Simulation summary

According to HSE06 on r²SCAN geometries, an O atom (bonded to 1 In and 3 Ga; to 1 In and 2 Ga without the defect; 2.38 Å from the defect) at an O vacancy (charge 0; the missing O was bonded to 2 In and 2 Ga; nearest metals Ga at 1.0 Å, Ga at 2.2 Å, In at 2.2 Å, In at 2.8 Å and Ga at 3.2 Å) in amorphous In-Ga oxide (In:Ga = 1:5) (remark: such values missed their lab check; a learned potential made the glass) has a quadrupole coupling C_Q of ¹⁷O of -2.85 MHz.
At the LAK on r²SCAN geometries level, an O atom (bonded to 2 Ga and 1 Zn; 2.62 Å from the defect) at interstitial H (charge -1; as a hydroxyl; nearest metals Ga at 2.6 Å, Ga at 2.6 Å, Ga at 2.8 Å, Ga at 3.4 Å and Zn at 3.4 Å) in a-In–Ga–Zn–O with cation ratio In:Ga:Zn = 2:3:1 (remark: such values missed their lab check; a learned potential made the glass; it may ionize in a larger cell; metals trap two of the electrons, and in HSE06 such forms are almost never as stable as charge +1) shows a quadrupole coupling C_Q of ¹⁷O of 4.12 MHz.